With PBE, we obtain for ScCr₈CoSi₂ (I4₁/amd) a formation energy per atom of 0.0 eV atom⁻¹.